Computed values

the reaction Si2H6* → SiH3SiH2* + H* on Co/Si-terminated CoSi(100) precovered with 3.2 Me-amd per nm² (1.56 nm² cell, Me-amd: N,N'-dimethylacetamidinate) was studied in r²SCAN+rVV10//rev-vdW-DF2 (remark: the same calculation in rev-vdW-DF2 missed its lab check on clean surfaces' barriers; the layer rearranges into a lower form than its reference; the layer has a lower arrangement that the search missed; the slab's lower magnetic state isn't used), where its reverse barrier referenced to the products adsorbed separately equals 0.14 eV.
Within rev-vdW-DF2, the reaction Cu(dmap)2* → Cu(dmap)* + dmap* on Al-terminated θ-CuAl2(001) precovered with 10.9 O per nm² (1.83 nm² cell, dmap: 1-dimethylamino-2-propoxide) (remark: this method missed its lab check on clean surfaces' barriers; the surface itself rearranges; the layer rearranges into a lower form than its reference; the layer has a lower arrangement that the search missed; the layer rearranges into a higher form than its reference, and a lower one may exist) is found to have a reverse barrier referenced to the products adsorbed separately of 2.81 eV.
the decomposition of surface-bound HCOOH to surface-bound CHOH and O on Mo(321) with 3.6 coadsorbed N(CH$_{3}$)$_{2}$ per nm² (1.11 nm² cell) was studied in optB88-vdW//rev-vdW-DF2 (remark: the same calculation in rev-vdW-DF2 missed its lab check on clean surfaces' barriers; an adsorbed state may be short-lived), where its reverse barrier referenced to the products adsorbed separately equals 1.37 eV.
Within RPBE//rev-vdW-DF2, the reaction Si3H8* → SiH3SiH2SiH2* + H* on Si-terminated Mo3Si(110) precovered with 3.7 PF3 per nm² (1.35 nm² cell) (remark: the layer rearranges into a higher form than its reference, and a lower one may exist) is found to have a reverse barrier referenced to the products adsorbed separately of 0.39 eV, a TS energy vs. gas-phase reactant of 0.68 eV and a change in transition-state energy from the clean surface, with both energies relative to the gas of 1.46 eV.